Computed values

formula	symmetry	method	density [g/cm³]	energy above competing phases [meV/atom]	cohesive energy [eV/atom]
NaTl2LuF6	Fm-3m	r2SCAN meta-GGA	7.17	15	4.59
Nb2VO6	P42/mnm	r2SCAN+rVV10	5.41	-12	6.82